r²SCAN gives rhombohedral RhNi3Ti4 in R-3m a ⟨V_Bader⟩(Ti) of 10.1 Å^3, a ⟨V_Bader⟩(Ni) of 16.5 Å^3 and a ⟨V_Bader⟩(Rh) of 20.3 Å^3.

r2SCAN+rVV10 predicts that Li2Ge3Br8 in C2/m has a ⟨V_Bader⟩(Li) of 4.0 Å^3, a ⟨V_Bader⟩(Ge) of 17.4 Å^3 and a ⟨V_Bader⟩(Br) of 35.8 Å^3.

r2SCAN+U+rVV10 gives Cr3Cl5F in Cmmm a ⟨V_Bader⟩(Cr) of 12.0 Å^3, a ⟨V_Bader⟩(Cl) of 28.0 Å^3 and a ⟨V_Bader⟩(F) of 16.4 Å^3.

r2SCAN+rVV10 predicts that C20H20F4N8O10 in P-1 has a ⟨V_Bader⟩(C) of 7.0 Å^3, a ⟨V_Bader⟩(H) of 4.3 Å^3, a ⟨V_Bader⟩(O) of 16.7 Å^3, a ⟨V_Bader⟩(N) of 13.2 Å^3 and a ⟨V_Bader⟩(F) of 15.0 Å^3.

r²SCAN predicts that monoclinic SnNiZr2 in P21/m has a ⟨V_Bader⟩(Zr) of 16.1 Å^3, a ⟨V_Bader⟩(Ni) of 20.2 Å^3 and a ⟨V_Bader⟩(Sn) of 27.8 Å^3.

r2SCAN+rVV10 predicts that orthorhombic C5H9FN2O3 in P212121 has a ⟨V_Bader⟩(C) of 6.3 Å^3, a ⟨V_Bader⟩(H) of 4.0 Å^3, a ⟨V_Bader⟩(O) of 17.2 Å^3, a ⟨V_Bader⟩(N) of 14.7 Å^3 and a ⟨V_Bader⟩(F) of 15.2 Å^3.

r²SCAN predicts that Sr3Pt3Sn in Cmcm has a ⟨V_Bader⟩(Sr) of 19.9 Å^3, a ⟨V_Bader⟩(Pt) of 31.1 Å^3 and a ⟨V_Bader⟩(Sn) of 28.5 Å^3.

r²SCAN gives LaNiZn in C2/m a ⟨V_Bader⟩(La) of 23.4 Å^3, a ⟨V_Bader⟩(Ni) of 17.1 Å^3 and a ⟨V_Bader⟩(Zn) of 20.6 Å^3.

r²SCAN predicts that monoclinic Bi2Co2TiHf in Pm has a ⟨V_Bader⟩(Hf) of 15.1 Å^3, a ⟨V_Bader⟩(Ti) of 11.8 Å^3, a ⟨V_Bader⟩(Co) of 16.2 Å^3 and a ⟨V_Bader⟩(Bi) of 26.4 Å^3.

r2SCAN+U gives monoclinic CuCa5O6 in C2/m a ⟨V_Bader⟩(Ca) of 11.4 Å^3, a ⟨V_Bader⟩(Cu) of 11.1 Å^3 and a ⟨V_Bader⟩(O) of 14.8 Å^3.

r²SCAN predicts that hexagonal Zn2Ni3Sr in P6/mmm has a ⟨V_Bader⟩(Sr) of 17.2 Å^3, a ⟨V_Bader⟩(Ni) of 15.7 Å^3 and a ⟨V_Bader⟩(Zn) of 13.9 Å^3.

r²SCAN gives cubic CuIrCoSi in F-43m a ⟨V_Bader⟩(Co) of 10.4 Å^3, a ⟨V_Bader⟩(Ir) of 18.2 Å^3, a ⟨V_Bader⟩(Cu) of 9.5 Å^3 and a ⟨V_Bader⟩(Si) of 9.7 Å^3.